DFT results

Crystal & Symmetry & Functional & Principal component of the electric field gradient at the nickel site [×10²¹ V/m²] & (V$_{xx}$ − V$_{yy}$)/V$_{zz}$ at the Ni site & Ni quadrupolar coupling constant C$_{Q}$ (absolute value) [MHz] & Ni NQR frequency ν$_{NQR}$ (highest line) [MHz] & Principal component of the electric field gradient at the phosphorus site [×10²¹ V/m²] & (V$_{xx}$ − V$_{yy}$)/V$_{zz}$ at the P site \\
\hline
Ag$_{3}$NiO$_{8}$P$_{2}$ & C2/m, no. 12 & r2SCAN+U & -0.67 & 0.44 & 2.63 & 1.36 & -0.52 & 0.85 \\